CuAgAl in Imma was studied in DFT (LDA), where its electronic DOS in a window of about ±0.2 eV centered on the Fermi energy equals 0.262 states/eV per atom.

Within RPBE, Li2ClI in R-3m is found to have a formation energy from the elements of -1.43 eV atom⁻¹.

Within DFT-PBE, Ga2Ag in R-3m is found to have a volume of 18.3 Å³/atom.

Within DFT (LDA), SnSi7C8 in Pm (sheared by +3% between the [010] and [100] axes) is found to have a mh* (harmonic average over directions) of 0.687 m0.

Within DFT-PBE, NbNa2NO6 in R32 is found to have a volume of 15.5 Å³/atom.

Within TPSS, Cd3S2Se in Cm (-2.25% (100) biaxial strain) is found to have a theoretical Eg of 1.07 eV.

Al3InAs4 in P-43m (+2.25% uniaxial deformation along [001]) was studied in DFT-PBEsol, where its me* equals 0.08 m0.

periclase (magnesium oxide) was studied in DFT-PBE, where its mh* (harmonic average over directions) equals 0.863 m0.

Within DFT-PBE, ZnBaOSe in Pm (+3% (001) biaxial strain, out-of-plane dimension fixed) is found to have a mh* (harmonic average over directions) of 0.729 m0 and an average in-plane stress (tensile positive) of 2.354 GPa.

WZrS2Se2 in P3m1 was studied in DFT (LDA) (remark: doubtful: it includes the strain energy of another functional's geometry), where its formation energy from the elements equals -1.00 eV atom⁻¹.

Experimentally, HfTiO4 (orthorhombic, Pbcn) has an optical gap of 3.42 eV (film, as deposited, indirect allowed transition, XPS Hf:Ti 0.48:0.52, optical absorption). HfTiO4 in I41/amd was studied in DFT-HSE06, where its theoretical Eg equals 5.26 eV.

Within HSEsol, ScAlO3 (scandium aluminate) in R3c is found to have a theoretical direct gap Eg,dir of 6.785 eV.

Within DFT-PBE, BaSrTi2O6 (BST50) in Pm (+0.75% uniaxial deformation along [010]) (remark: doubtful: the cells may differ in a second way, such as a distortion that only some of them made, so their differences needn't come from the stated change) is found to have a mh* (harmonic average over directions) of 1.162 m0.

Within DFT-PBE, NiCo3Si8 in Pmmm (+4.5% uniaxial deformation along [100]) is found to have a length of lattice vector a of 3.963 Å, a cell length b of 5.236 Å, a c-axis length of 7.609 Å, a volumetric mass density of 4.839 g/cm^3, an average distance from each atom to its closest neighbor of 2.312 Å and a shortest bond length from Ni to its first coordination sphere of 2.353 Å.

CaBaSb4O12 in P-31m was studied in DFT (LDA) (remark: doubtful: it includes the strain energy of another functional's geometry), where its formation energy from the elements equals -2.17 eV atom⁻¹.

alpha-germanium telluride in R3m (+1.5% uniaxial deformation along [11-20]) was studied in DFT-PBE, where its strain energy per atom equals 1.195 meV atom⁻¹ and its uniaxial stress (+ tensile, − compressive) equals 0.985 GPa.